4H-SiC (P63mc), P on Si's site next to interstitial H, on the hexagonal site of Si, net spin 0 μB at charge +2 and 1 μB at charge +1, in a metastable form at charge +2 / r2SCAN (remark: one charge is never the lowest (negative U); the pair isn't bound at some charges; one vibration describes it poorly; from an extrapolated curve; such barriers missed their lab check, and real ones can be far lower) / Marcus capture barrier (electron capture at charge +2) 0.00 eV / Marcus capture barrier (hole capture at charge +1) 0.01 eV
monoclinic zirconia, missing zirconium atom, net spin moment: 1 μB for charge -1, 0 μB for charge -2, metastable defect configuration for charge -1 / DD-r²SCAN (remark: one charge is never the lowest (negative U); the host also self-traps holes; such barriers missed their lab check, and real ones can be far lower) / Marcus capture barrier (hole capture at charge -2) 0.09 eV
diamond cubic silicon, chlorine interstitial paired with a substitutional antimony impurity, net spin moment: 1 μB for charge +1, 0 μB for charge 0, metastable defect configuration for charge 0 / HISS (remark: one charge is never the lowest (negative U); the pair isn't bound at some charges; other motions may carry the capture; one vibration describes it poorly; such barriers missed their lab check, and real ones can be far lower) / Marcus capture barrier (hole capture at charge 0) 0.52 eV
β-silicon nitride (P63/m), yttrium replacing silicon, spin-polarized, total moment 1 μB at charge state 0 and 0 μB at charge state -1 / HISS (remark: such barriers missed their lab check, and real ones can be far lower) / Marcus capture barrier (hole capture at charge -1) 0.01 eV
zinc-blende SiGe, germanium self-interstitial, atomically ordered alloy, net magnetization 1 μB/cell (q = +1), 0 μB/cell (q = 0), metastable structure at q = +1 / HSE06 (remark: one charge is never the lowest (negative U); the same atoms are lower as another defect; one vibration describes it poorly; such barriers missed their lab check, and real ones can be far lower) / Marcus capture barrier (electron capture at charge +1) 0.27 eV / classical capture barrier from the configuration-coordinate curves (hole capture at charge 0) 0.04 eV / Marcus capture barrier (hole capture at charge 0) 0.04 eV
monoclinic HfO2 (P21/c), N on O's site, on the O site with 3 Hf neighbours at a mean 2.08 Å, net spin 1 μB at charge 0 and 0 μB at charge -1, in a metastable form at charge -1 / DD-r²SCAN (remark: one charge is never the lowest (negative U); the host also self-traps holes; such barriers missed their lab check, and real ones can be far lower) / Marcus capture barrier (hole capture at charge -1) 0.45 eV
hexagonal gallium nitride, tungsten interstitial, net spin moment: 1 μB for charge +3, 2 μB for charge +2, metastable defect configuration for charge +3 / r2SCAN (remark: the carrier changes its orbital on the way; such barriers missed their lab check, and real ones can be far lower) / Marcus capture barrier (electron capture at charge +3) 0.35 eV / Marcus capture barrier (hole capture at charge +2) 0.02 eV
quartz (silica) (P3221), niobium replacing silicon, spin-polarized, total moment 0 μB at charge state +1 and 1 μB at charge state 0 / r2SCAN (remark: the carrier changes its orbital on the way; such barriers missed their lab check, and real ones can be far lower) / Marcus capture barrier (electron capture at charge +1) 0.25 eV / classical capture barrier from the configuration-coordinate curves (hole capture at charge 0) 1.33 eV / Marcus capture barrier (hole capture at charge 0) 1.06 eV
HZO (Pc), hydrogen interstitial, spin-polarized, total moment 1 μB at charge state 0 and 0 μB at charge state -1 / HISS (remark: one charge is never the lowest (negative U); a lower electronic state was found; the host also self-traps holes; such barriers missed their lab check, and real ones can be far lower) / Marcus capture barrier (hole capture at charge -1) 0.01 eV
monoclinic gallium oxide, magnesium replacing gallium, at the Ga site with 6 O neighbors (average distance 2.00 Å), spin moment 1 μB in the 0 charge state and 0 μB in the -1 charge state / DD-r²SCAN (remark: the carrier changes its orbital on the way; the host also self-traps holes; this level is far from its measurements; such barriers missed their lab check, and real ones can be far lower) / Marcus capture barrier (hole capture at charge -1) 0.01 eV
corundum (alumina), hydrogen interstitial, spin-polarized, total moment 0 μB at charge state +1 and 1 μB at charge state 0 / HSE06 (remark: one charge is never the lowest (negative U); other motions may carry the capture; one vibration describes it poorly; from an extrapolated curve; such barriers missed their lab check, and real ones can be far lower) / Marcus capture barrier (hole capture at charge 0) 0.19 eV
diamond-cubic Ge (Fd-3m), Bi on Ge's site next to a vacancy of Ge, net spin 2 μB at charge -1 and 1 μB at charge -2 / DD-r²SCAN (remark: the spin is unsure; depends on the cell's size; such barriers missed their lab check, and real ones can be far lower) / Marcus capture barrier (electron capture at charge -1) 0.75 eV / Marcus capture barrier (hole capture at charge -2) 0.74 eV